{"formula": "HfNbO4", "sg": "I-4m2", "xc": "AM05", "volume [Å³ per atom]": 13.4}